Calculated properties

Task: estimate the r2SCAN + spin-orbit coupling result for MnCoNi14 (No. 38).
Answer: orbital moment μL of Mn for b-axis magnetisation 0.015 Bohr magnetons, Mn orbital moment for magnetization along the c axis 0.015 Bohr magnetons and Co orbital moment for magnetization along the c axis 0.075 Bohr magnetons

Q: What does r2SCAN + spin-orbit coupling give for RaFeN3 (Cmcm)?
A: The orbital moment μL of Fe for b-axis magnetisation is 0.027 Bohr magnetons and the Fe orbital moment for magnetization along the c axis is 0.023 Bohr magnetons.

Task: estimate the r2SCAN + spin-orbit coupling result for MnPd5Cu4 (No. 123).
Answer: Mn orbital moment for magnetization along the c axis 0.015 Bohr magnetons and orbital magnetic moment of manganese with spins along the a axis 0.013 Bohr magnetons

Q: What does r2SCAN + spin-orbit coupling give for CuAl2-type FeGe2?
A: The Fe orbital moment for magnetization along the c axis is 0.045 Bohr magnetons and the orbital magnetic moment of iron with spins along the a axis is 0.054 Bohr magnetons.

Q: What does r2SCAN + spin-orbit coupling give for Fe2Pt9Au (P4/mmm)?
A: The Fe orbital moment for magnetization along the c axis is 0.078 Bohr magnetons, the Au orbital moment for magnetization along the c axis is 0.005 Bohr magnetons, the m_orb(Fe) for M ∥ [110] is 0.074 Bohr magnetons and the m_orb(Au) for M ∥ [110] is -0.001 Bohr magnetons.

Task: estimate the r2SCAN + spin-orbit coupling result for Fe2Rh9Cu (P4/mmm).
Answer: Fe orbital moment for magnetization along the c axis 0.061 Bohr magnetons and orbital magnetic moment of iron with spins along the a axis 0.058 Bohr magnetons

Task: estimate the r2SCAN + spin-orbit coupling result for CrNi6Rh2 (No. 12).
Answer: m_orb(Cr) for M ∥ [3 0 −1] 0.012 Bohr magnetons, m_orb(Rh) for M ∥ [3 0 −1] 0.049 Bohr magnetons, orbital moment μL of Cr for b-axis magnetisation 0.005 Bohr magnetons and orbital moment μL of Rh for b-axis magnetisation 0.048 Bohr magnetons

Task: estimate the r2SCAN + spin-orbit coupling result for YCrTaO6 (P-31c).
Answer: m_orb(Cr) for M ∥ [1 −1 0] -0.036 Bohr magnetons

Q: What does r2SCAN + spin-orbit coupling give for Nb2Co2Ir (No. 127)?
A: The Co orbital moment for magnetization along the c axis is 0.043 Bohr magnetons.

Task: estimate the r2SCAN + spin-orbit coupling result for Rb2CuFeSe4 (No. 70).
Answer: orbital magnetic moment of selenium with spins along the a axis 0.020 Bohr magnetons, orbital moment μL of Fe for b-axis magnetisation 0.070 Bohr magnetons and orbital moment μL of Se for b-axis magnetisation 0.013 Bohr magnetons

Task: estimate the r2SCAN + spin-orbit coupling result for MnAl2Te4 (Fd-3m).
Answer: orbital magnetic moment of manganese with spins along the a axis 0.025 Bohr magnetons and m_orb(Mn) for M ∥ [0 1 −1] 0.024 Bohr magnetons

Q: What does r2SCAN + spin-orbit coupling give for NiMn3O8 (R-3m)?
A: The Mn orbital moment for magnetization along the c axis is -0.012 Bohr magnetons.